M'-yttrium tantalate [#13]
functional: DFT-PBE
lowest q = 0 optical phonon frequency ν$_{opt}$ (minus sign if imaginary): 107.2 cm⁻¹